DFT results

freestanding (011)-oriented nonpolar Pbcn Hf0.5Zr0.5O2 thin film with a thickness of 12 cation layers, Miller indices referred to a 4.9 × 5.7 × 5.2 Å cell, alternating Hf and Zr planes, clean surface / r2SCAN+rVV10 (remark: not checked against measurements) / surface stress fxx (x along the 4.95 Å cell edge, tensile > 0) -2.42 N/m / tension-positive surface stress at right angles to the cell's 4.95 Å side -0.80 N/m / absolute value of the shear surface stress τxy with x parallel to the 4.95 Å lattice vector 0.08 N/m